First-principles data

r²SCAN+rVV10 gives a surface Ru atom (bonded to 6 Al and 4 Ru, and to C and O of the adsorbate; 0.1 Å above the adsorbate-free surface's top heavy atom; one of 3 alike) beside intact adsorbed Mo(CO)6 on clean RuAl(110) slab (adsorbed at a surface density of 1.00 × 10¹⁴ per cm²) (remark: at best metastable, as a reacted form is lower) a length of the shortest ruthenium–aluminum bond of 2.56 Å, a largest bond length d(Ru–Al) of 2.63 Å, a lower end of the Ru–Ru bond-length range of 2.93 Å, a d_max(Ru–Ru) of 3.02 Å, a length of the Ru-C bond to the adsorbed species of 2.18 Å and a length of the Ru-O bond to the adsorbed species of 2.18 Å.